{"compound": "rhombohedral KICl2", "space_group": "R-3m, no. 166", "system": "Te on the I site (TeI), 1 out of 7", "method": "PBEsol", "ΔE_sub [eV]": 1.3}
{"compound": "zincblende CdSe", "space_group": "F-43m, no. 216", "system": "Zr on the Cd site (ZrCd), 1 out of 16", "method": "PBEsol", "remark": "doubtful: the moment doesn't fit the electron count, so bands are partly filled on this k-mesh", "calculated maximum bandgap in the neighbourhood of the Fermi energy [eV]": 0.672, "calculated energy gap between occupied and unoccupied states [eV]": 0.000, "experimental value": "undoped CdSe (zincblende, F-43m): band gap 1.7 eV (300 K)"}
{"compound": "(10-11) rhombohedral Au6Cu7 surface", "space_group": "R-3m, no. 166", "system": "thickness t = 8.4 Å", "method": "LDA", "remark": "doubtful: it includes the strain energy of another functional's geometry", "specific surface energy [J m⁻²]": 1.8}
{"compound": "(1 1 1) Cu3Au-type ZrPt3 surface", "system": "thickness t = 4.6 Å", "method": "PBEsol", "calculated band gap [eV]": 0.0}